Computed values

## solid Li4Na4(OtBu)8, molecular crystal, space group P21, 4 formula units per primitive cell
rev-vdW-DF2 results
shortest intermolecular d(C···H): 2.80 Å
shortest intermolecular d(C···C): 3.64 Å
shortest intermolecular d(Na···C): 4.34 Å